{"compound": "OH-terminated m-HfO₂(1̄11) (terminal OH: 2.3 nm⁻², bridging OH: 2.3 nm⁻²)", "system": "Si atom (in Br3Si; bonded to 3 Br, and to 2 O of the surface) of reacted SiBr4 (split into Br3Si (on Hf and O) and Br (on Hf)), θ = 0.76 nm⁻²", "method": "r2SCAN+rVV10", "remark": "other products may be lower", "shortest Si–Br bond length [Å]": 2.30, "max. Si-Br bond distance [Å]": 2.32, "shortest Si–O bond length to the surface [Å]": 1.69, "length of the longest bond from silicon to surface oxygen [Å]": 1.75, "vertical position with respect to the top non-H surface atom prior to adsorption [Å]": 0.7}